- CaSc2Se4 in Fd-3m, ion: Ca, by: vacancy, directions: 3: r2SCAN (on a learned potential's structures, which DFT didn't relax again where its forces were small, with any size correction from that potential's own relaxations) 3D Ca vacancy migration barrier 0.97 eV